crystal	symmetry	system	method	remark	result
Al2InAs3	Cmc21	-	PBEsol	-	hole conductivity effective mass (directional harmonic mean) 0.207 m_0; VRH shear modulus G 33.84 GPa; aggregate Young's modulus Y (VRH) 86.82 GPa; enthalpy of mixing ΔH_mix from the P63mc end members InAs and AlAs -0.969 meV/atom; νH 0.283; Vickers hardness (empirical model) 5.109 GPa
B4P3N	Imm2	-	GFN1-xTB (tight binding)	-	hole conductivity effective mass (directional harmonic mean) 0.467 m_0; maximum zone-centre vibrational frequency of the computational cell 1084 cm-1
K2CdGeSeS3	Cm	-	PBEsol+D3(BJ)	doubtful	hole conductivity effective mass (directional harmonic mean) 0.805 m_0
Mg3SnSTeSe2	Cm	-	OFR2	-	hole conductivity effective mass (directional harmonic mean) 0.441 m_0; median optical transition energy E_med 3.965 eV
AgAuC2N2S2	Cc	-	PBEsol	-	hole conductivity effective mass (directional harmonic mean) 0.840 m_0; enthalpy of mixing ΔH_mix from the C2/c end members AgCNS and AuCNS 1.394 meV/atom
HfTeHI	R3m	sheet, 2 layers	r2SCAN+D3(BJ)	-	hole conductivity effective mass (directional harmonic mean) 0.670 m_0
Li3AcBi2	P-3m1	-	optPBE-vdW	doubtful: the gap is so narrow that the bands may be inverted	hole conductivity effective mass (directional harmonic mean) 0.209 m_0
MgPSe3	R-3	atomically thin sheet, 2 ML	MVS	-	hole conductivity effective mass (directional harmonic mean) 0.575 m_0
Cd2SiGeP4	I-4	-	MS1	-	hole conductivity effective mass (directional harmonic mean) 0.308 m_0
Pb2SnSSe2	P-3m1	-	HSE06	doubtful	hole conductivity effective mass (directional harmonic mean) 0.105 m_0
LiSnPbCl5	P1	-	PBEsol	doubtful	hole conductivity effective mass (directional harmonic mean) 1.255 m_0
In3Al2PAs4	Imm2	-	r2SCAN+D3(BJ)	-	hole conductivity effective mass (directional harmonic mean) 0.182 m_0